Simulation summary

We ran HSE on InTlF₆ (space group R3̄) (fixed BiTlF₆ cell) and found that its theoretical band gap is 4.31 eV.
We ran GGA-PBEsol on CaSF₆ (space group C2/m) and found that its theoretical band gap is 3.97 eV.
We ran HSE on Si4AsN3O2 (space group Cc) (P1 order with 31% unlike pairs) and found that its theoretical band gap is 4.19 eV.
We ran LC-ωPBE on Ba3Fe3Si2TaO14 (space group P321) (spins parallel) and found that its theoretical band gap is 9.15 eV.
We ran HSE on CuMnO₂ (space group P1̄) (-1% axial strain in the [100] direction) and found that its theoretical band gap is 2.11 eV.
We ran HSE on indium niobate (space group C2/c) (fixed BiNbO₄ cell) and found that its theoretical band gap is 3.76 eV.
We ran HSE on Ta3WTi2C6 (space group P-3m1) (-0.5% uniaxial strain along [11-20]) and found that its theoretical band gap is 0.00 eV.
We ran rVV10 on GeH₂ClI (space group Pna2₁) (P = 4 GPa) and found that its theoretical band gap is 2.65 eV.
We ran PBEsol+DMFT on HfTi₃C₃Si (space group R3m) (+1% axial strain along [0001] at fixed cross-section) and found that its theoretical band gap is 0.00 eV.
We ran DFT-LDA on CsKNaAs (space group P3̄m1) and found that its theoretical band gap is 0.47 eV.
We ran DD-RSH-CAM on Mg2CdZnTe4 (space group P-4m2) and found that its theoretical band gap is 2.66 eV.
When ZnSc2SnO6 (space group R3) is calculated with DD-r2SCANH, the theoretical band gap is 5.66 eV.
When Hf3ZrIn2C2 (space group P-6m2) is calculated with BEEF-vdW, the theoretical band gap is 0.00 eV.
When nickel(III) phosphate (space group I4₁/a) (P = 6 GPa) is calculated with HSE (remark: doubtful), the theoretical band gap is 1.51 eV.
We ran HSE on SnGeSe₄ (space group C2/m) and found that its theoretical band gap is 0.49 eV.
We ran HSE on Y₂S₂Te (space group I4/mmm) and found that its theoretical band gap is 1.35 eV.
When 2H-tungsten diselenide (space group P6₃/mmc) (+3.38% shear deformation between [11̄00] and [112̄0]) is calculated with DD-RSH-CAM, the theoretical band gap is 1.48 eV. In experiments on unstrained WSe2 (2H, P63/mmc), the band gap is 1.2 eV (bulk, indirect).
When PbGeBr₄ (space group P2/m) is calculated with HSE, the theoretical band gap is 2.99 eV.
When Ga₂Al₂PAs₃ (space group P3m1) (+1% axial strain in the [0001] direction) is calculated with r²SCAN, the theoretical band gap is 1.47 eV.
When copper zinc germanium selenide (space group Pmn2₁) (fixed Cu₂ZnSiSe₄ cell) is calculated with SOGGA11-X, the theoretical band gap is 2.92 eV. Experimentally, unstrained Cu2ZnGeSe4 (tetragonal) has a band gap of 1.63 eV.
When Ag₅PO₄F₂ (space group Amm2) is calculated with B3LYP, the theoretical band gap is 1.89 eV.
We ran HSE06+D3(BJ) on SbBiTe₃ (space group C2/m) and found that its theoretical band gap is 0.56 eV.
When KIn₂TiCl₆ (space group R3) is calculated with r²SCAN, the theoretical band gap is 0.00 eV.
We ran r²SCAN on MnCu₅As (space group P4/mmm) (P = 10 GPa) and found that its theoretical band gap is 0.00 eV.